Simulation summary

- Co₃Si (space group Pm3̄m): HISS (remark: without LO-TO splitting) highest zone-center phonon 321 cm⁻¹
- Au₂AgAl (space group P4/mmm): PET-MAD-S 1.6 (machine-learned potential) (remark: without LO-TO splitting) highest zone-center phonon 256 cm⁻¹
- ordered In₀.₅Ga₀.₅BiS (space group Cm): SevenNet-0+D3(BJ) (machine-learned potential) (remark: without LO-TO splitting) highest zone-center phonon 277 cm⁻¹
- Mg₅Au (space group P4/mmm): GGA-PBEsol (remark: without LO-TO splitting) highest zone-center phonon 256 cm⁻¹
- CuGaSnSe₄ (space group I4̄): GGA-PBEsol (remark: without LO-TO splitting) highest zone-center phonon 241 cm⁻¹
- ordered Mg₀.₅Cd₀.₅S₀.₅Te₀.₅ (space group P3m1), +0.5% axial strain in the [0001] direction: r²SCAN (remark: without LO-TO splitting) highest zone-center phonon 343 cm⁻¹
- Ra₂SeF₂ (space group I4/mmm): GGA-PBEsol (remark: without LO-TO splitting) highest zone-center phonon 258 cm⁻¹
- Zr₂CdN (space group Cmcm): r²SCAN (remark: without LO-TO splitting) highest zone-center phonon 519 cm⁻¹